junction between Al0.125Ga0.875N and Al0.9375Ga0.0625N on a (0001) AlN substrate | HSE06 + spin-orbit coupling (remark: this method failed a lab check: barrier for holes) | valence band step from Al0.9375Ga0.0625N to Al0.125Ga0.875N 0.740 eV
P4_2/mnm TaO2 (100)/Pnma LaBO3 (100) contact, lattice match 3 | r²SCAN+rVV10 with HSE06 band edges (remark: this method failed a lab check: a barrier's change between two metals on one substrate) | Φ_Bn 2.61 eV | Φ_Bp 4.13 eV
Pm-3m FeCo (110) on a P6_3/m Nb3Se4 (10-10) substrate | r²SCAN+rVV10 | interfacial work of separation 1.90 J m⁻² | minimum distance across the interface d_min 2.46 Å | contact potential difference Φ(FeCo) − Φ(Nb3Se4) 1.34 eV
Pm-3m TmMg (100) on a P6_1 In2Se3 (10-10) substrate | r²SCAN+rVV10 | minimum distance across the interface d_min 2.64 Å | interface dipole (ID) -1.49 eV
F-43m InAs (110)/I4/mmm Bi2O2Te (103) heterostructure | r²SCAN+rVV10 with HSE06 band edges | valence band step from Bi2O2Te to InAs -0.208 eV | conduction band step from Bi2O2Te to InAs -0.118 eV
P4/mmm MnIr (110) on a Pnma Bi2S3 (100) substrate | r²SCAN+rVV10 (remark: this method failed a lab check: work of separation) | interfacial work of separation 2.16 J m⁻²
F-43m InP (100)/Pnma CaH2 (001) heterostructure | r²SCAN+rVV10 with HSE06 band edges | valence band step from CaH2 to InP 1.64 eV | conduction band step from CaH2 to InP -1.11 eV
LaOI/BiOI van der Waals heterostructure | r²SCAN+rVV10 with HSE06 band edges | conduction band step from BiOI to LaOI 2.29 eV
Ba(110) on Al-ended Nb2AlC(0001) (211 MAX structure) | r²SCAN+rVV10 | interfacial work of separation 1.57 J m⁻² | min(W_sep, 2γ_metal) 0.798 J m⁻² | θ_c 0 deg | interfacial distance 2.73 Å
Fm-3m Pt (111) on a C2/c Ta2O5 (100) substrate | r²SCAN+rVV10 (remark: this method failed a lab check: work of separation) | interfacial work of separation 1.23 J m⁻²
Cmcm ZrGe2 (010) on a P2_1/m HfS3 (001) substrate | r²SCAN+rVV10 (remark: this method failed a lab check: work of separation) | interfacial work of separation 1.54 J m⁻²
I4/mcm Cr5B3 (001) on a Pnma Ir2Si (100) substrate | r²SCAN+rVV10 | interfacial work of separation 5.65 J m⁻² | minimum distance across the interface d_min 2.19 Å | contact potential difference Φ(Cr5B3) − Φ(Ir2Si) -0.323 eV
Fm-3m YSe (100)/I-42d SiO2 (110) contact | r²SCAN+rVV10 with HSE06 band edges (remark: this method failed a lab check: a barrier's change between two metals on one substrate) | Φ_Bn 2.32 eV | Φ_Bp 5.50 eV
Fd-3m Ge (111)/Pnma YF3 (101) heterostructure | r²SCAN+rVV10 with HSE06 band edges | valence band step from YF3 to Ge 6.79 eV | conduction band step from YF3 to Ge -2.85 eV
P4/mmm Ba2Nb5O9(001) on Fm-3m Cu(110), fit 3 | r²SCAN+rVV10 | interfacial work of separation 1.50 J m⁻² | minimum distance across the interface d_min 2.02 Å | contact potential difference Φ(Ba2Nb5O9) − Φ(Cu) -1.24 eV
Fm-3m Au (111) on a Pmn2_1 Cu2MgSiSe4 (010) substrate | r²SCAN+rVV10 (remark: this method failed a lab check: work of separation) | interfacial work of separation 0.842 J m⁻²
Yb3Ge5/SiGe (100) stack | r²SCAN with HSE06 band edges | Φ_Bn 0.407 eV | Φ_Bp 0.627 eV
Pa-3 RuS2 (100)/P4/nmm SnO (001) heterostructure | r²SCAN+rVV10 with HSE06 band edges | valence band step from SnO to RuS2 -0.502 eV | conduction band step from SnO to RuS2 1.01 eV
WSeTe on MoTeS | HSE06 with r²SCAN's spin-orbit shift (remark: unreliable, as it has next to no gap) | calculated band gap of MoTeS 1.49 eV | calculated band gap of WSeTe 1.49 eV
Ag (111) coating on PbWO4 (001) (scheelite structure) | r²SCAN+rVV10 | interfacial distance 2.48 Å
R-3m KErS2 (10-14)/Fm-3m GeTe (110) heterostructure | r²SCAN+rVV10 with HSE06 band edges (remark: 4f levels left out) | valence band step from GeTe to KErS2 -1.57 eV | conduction band step from GeTe to KErS2 1.35 eV
I-42d CuBSe2 (101) on a Pm-3m SrTiO3 (100) substrate | r²SCAN+rVV10 | interfacial work of separation 0.671 J m⁻² | minimum distance across the interface d_min 1.92 Å | interface dipole (ID) 0.521 eV
Cu host with B solute at T = 750 K | r²SCAN | grain boundary segregation free energy -1.40 eV | E_seg at the most stable site -1.69 eV | solute relaxation volume 10.3 Å3
Rh (001) coating on Li2SiO3 (100) (lithium metasilicate structure) | r²SCAN+rVV10 (remark: this method failed a lab check: a work of adhesion's change between two substrates) | interfacial work of separation 0.810 J m⁻² | min(W_sep, 2γ_metal) 0.806 J m⁻² | θ_c 138 deg
P4/nmm ZrSiSe (001)/I-43d Bi4Ge3O12 (100) contact | r²SCAN+rVV10 with HSE06 band edges (remark: this method failed a lab check: a barrier's change between two metals on one substrate) | Φ_Bn 1.37 eV | Φ_Bp 3.21 eV
Zr3W in contact with HfO2 | r²SCAN (remark: a learned potential made the glass) | separated-electrode WF 3.39 eV | work per unit area to separate the interface without relaxation 3.61 J m⁻²
Nb4O5 (niobium oxide) (space group P4_2/nmc) | r²SCAN | maximum on-site magnetic moment 0.17 μ_B | volume magnetization μ_0M 0.00 T | energetic preference for ferromagnetism over the lowest-lying alternative ordering -13 meV per magnetic atom
junction between In0.125Ga0.875As and In0.75Al0.25As0.3125P0.6875 on a (001) InP substrate | HSE06 + spin-orbit coupling | conduction band step from In0.125Ga0.875As to In0.75Al0.25As0.3125P0.6875 0.370 eV | valence band step from In0.75Al0.25As0.3125P0.6875 to In0.125Ga0.875As 0.520 eV | calculated band gap of In0.125Ga0.875As 0.616 eV | calculated band gap of In0.75Al0.25As0.3125P0.6875 1.51 eV
AlOCl/WTe2 van der Waals heterostructure | HSE06 with r²SCAN's spin-orbit shift | calculated band gap of WTe2 1.14 eV | calculated band gap of AlOCl 7.51 eV
CoGe2 (cobalt germanide) (space group Cmce) | r²SCAN | shear modulus of elasticity 77 GPa | Young's modulus (Y) 197 GPa
Pm-3m HoRh (111) on an I-4 Ni3P (110) substrate | r²SCAN+rVV10 | interfacial work of separation 3.02 J m⁻² | minimum distance across the interface d_min 2.26 Å | contact potential difference Φ(HoRh) − Φ(Ni3P) -1.00 eV
junction between La0.5Y0.5ScO3 and KNbO3 on a (001) SrTiO3 substrate | a dielectric-dependent hybrid + spin-orbit coupling (remark: this method failed a lab check: barrier for electrons) | conduction band step from La0.5Y0.5ScO3 to KNbO3 -3.46 eV